Calculated properties

PBEsol ΔSCF on r2SCAN+rVV10 geometries gives a C atom (in C3H8N; bonded to 3 H and N) of the adsorbed product of the step Hf(NEtMe)4 → Hf(NEtMe)3* + NEtMe* on clean (0001) surface of α-quartz SiO$_2$, reconstructed into siloxane bridges (surface coverage 0.70 nm⁻²) (remark: not checked against measurements; the product may have lower forms) a core-level C 1s binding-energy shift (relative to C bonded to 3 H and N in gaseous Hf(NEtMe)4, a mean over 4 such atoms) of 0.76 eV.
r2SCAN ΔSCF on r2SCAN+rVV10 geometries gives a C atom (bonded to N and 2 C; one of 2 alike) of intact adsorbed benzotriazole on a-HfO$_2$ with OH coverage of 6.7 nm⁻² (surface coverage 0.84 nm⁻²) (remark: not checked against measurements; one small patch, and a learned potential made the glass) a core-level C 1s binding-energy shift (relative to C bonded to N and 2 C in gaseous benzotriazole, a mean over 2 such atoms) of -0.84 eV, an initial-state part of the C 1s shift (relative to C bonded to N and 2 C in gaseous benzotriazole, a mean over 2 such atoms) of 0.35 eV and a final-state (screening) part of the C 1s shift (relative to C bonded to N and 2 C in gaseous benzotriazole, a mean over 2 such atoms) of -1.19 eV.